Simulation summary

formula & symmetry & theory & remark & Ba$_3$PbO–Ca$_3$PbO mixing energy (Pm-3m endmembers as reference) [meV/atom] \\
\hline
Ba2CaPbO & P4/mmm & SevenNet-l3i5 (machine-learned potential) & doubtful: the cell and its end members may not have kept one structure & 58.43 \\